Computed values

HSE06 ΔSCF on r2SCAN+rVV10 geometries gives a surface Mg atom (bonded to 5 O; 2.2 Å below the adsorbate-free surface's top heavy atom) beside intact adsorbed TaCl5 on bare MgO(100) (coverage 0.71 per nm²) (remark: its lab check passed, but had no case like this; its calibration, in a metal, may not carry over; a bond of the surface opens) a core-level Mg 2p3/2 binding energy (from the vacuum level of the adsorbate-free surface, calibrated to one measured line) of 53.59 eV.